DFT results

With r²SCAN+SOC, we obtain for rhombohedral Br6 Cd1 Sn2 (R-3m, #166) a bandgap (r2SCAN, SOC included) of 2.31 eV.
Calculations on GdTmAg2Te4 (Cmm2) with DFT-HSE06 (remark: 4f levels left out) yield a calculated VBM–CBM gap of 1.39 eV.
With DFT-r2SCAN, we obtain for tetragonal N1 Zr2 (I4<sub>1</sub>/amd, #141) a number of electrons in occupied 4d states per Zr atom of 2.8, a barycentre of the filled part of the Zr 4d band referenced to the Fermi energy of -2.22 eV, a number of electrons in occupied 2p states per N atom of 4.1 and a barycentre of the filled part of the N 2p band referenced to the Fermi energy of -4.97 eV.
With r²SCAN+rVV10, we obtain for rhombohedral Mo2 Nb1 Se2 Te4 (R3m, #160) a Fermi-level DOS including spin-orbit effects of 0.26 per eV per atom.